process TaF(OH)(g) + e⁻ → Ta(OH)(g) + F⁺(g) + 2e⁻ by r2SCAN-D4//ωB97X-D3(BJ) (remark: not checked against measurements; a ground state's spin is unsure) => thermochemical threshold Eth(0 K) 24.60 eV